Computed values

[GW (G0W0@r2SCAN)] Dion–Jacobson layered perovskite CsNb₃O₁₀Sr₂: calculated E_gap = 3.4 eV
[HSE06] Mg3InN in Pm-3m: calculated E_gap = 0.0 eV
[DD-r2SCANH with spin-orbit coupling] Ga₂GeSe in I4̄2d, no. 122: calculated E_gap = 1.2 eV
[r²SCAN] Nowotny–Juza AsLiMg: calculated E_gap = 1.8 eV
[r2SCAN+U] chromium fluoride CrF₃ in R3̄c, no. 167: calculated E_gap = 3.6 eV
[HSE06] barium cadmium oxide BaCd₂O₃ in Pmmn, no. 59: calculated E_gap = 1.8 eV
[HSE06] MgZnSn intermetallic in F4̄3m, no. 216: calculated E_gap = 0.0 eV
[r²SCAN] InNbO3 in Fd-3m: calculated E_gap = 0.0 eV
[HSE06] KCa5Mg5AlSi12O36 in C2: calculated E_gap = 7.0 eV
[r²SCAN] YZr₃Al₈ intermetallic in R3m, no. 160: calculated E_gap = 0.0 eV
[HSE06+D3] KBNH5 in P21/c: calculated E_gap = 5.4 eV
[HSE06] scandium indium nitride Sc₇In₃N₂ in I4/mmm, no. 139: calculated E_gap = 0.0 eV
[HSE06] Al₂MgS₂Se₂ in R3̄m, no. 166: calculated E_gap = 3.3 eV
[evGW0] Ba2SeO5 in I4mm: calculated E_gap = 5.0 eV
[HSE06] YPtBi intermetallic in F4̄3m, no. 216: calculated E_gap = 0.0 eV
[GW (G0W0@r2SCAN)] bismuth scandium oxide Bi₃ScO₆ in Ia3̄, no. 206, start: r²SCAN: calculated E_gap = 3.5 eV
[HSE06] BaThN2 in R-3m: calculated E_gap = 1.0 eV
[HSE06] calcium magnesium oxide Ca₂MgO₃ in P3̄m1, no. 164: calculated E_gap = 5.7 eV
[HSE06] cesium silver manganese chloride Cs₂AgMnCl₆ in I4/mmm, no. 139: calculated E_gap = 0.5 eV
[r2SCAN+U] olivine GeMn₂O₄: calculated E_gap = 1.9 eV
[r²SCAN] Fe5B6 in Cmmm: calculated E_gap = 0.0 eV
[HSE06] H₂Mg₅O₆ in R3̄m, no. 166: calculated E_gap = 6.3 eV
[HSE06] SiPN3 in Pmn21: calculated E_gap = 5.3 eV
[HSE06] zirconium tin telluride ZrSnTe₄ in Cmc2₁, no. 36: calculated E_gap = 0.7 eV
[r²SCAN] titanium molybdenum carbide Ti₄MoC₅ in R3̄m, no. 166: calculated E_gap = 0.0 eV
[r²SCAN] InMg₂N₄P in Pmn2₁, no. 31: calculated E_gap = 2.4 eV
[HSE06] Bi2Po3 in R-3m: calculated E_gap = 0.0 eV
[r²SCAN] Zr3ZnN in Cmcm: calculated E_gap = 0.0 eV
[r²SCAN] potassium lithium ruthenium hydride K₂LiRuH₆ in P3̄m1, no. 164: calculated E_gap = 0.8 eV
[HSE06] indium aluminum antimonide InAlSb₂ in P4̄m2, no. 115: calculated E_gap = 1.3 eV
[r²SCAN] copper zirconium selenide Cu₄ZrSe₄ in P2/m, no. 10: calculated E_gap = 0.0 eV
[HSE06] N₇NaP₄ in C2/c, no. 15: calculated E_gap = 5.8 eV